compound & space group & system & theory & result \\
\hline
CaZr$_2$TeO$_8$ & Cmmm & (001) biaxial strain, ε = +3% & HSEsol & calculated smallest direct gap 4.154 eV; energy relative to the unstrained cell 22.95 meV/atom; mean in-plane stress, positive in tension 9.438 GPa \\
GaAl$_5$PAs$_5$ & P3m1 & (0001) in-plane biaxial strain of +2.4%, no out-of-plane cell relaxation & DFT (r2SCAN) & calculated smallest direct gap 1.441 eV \\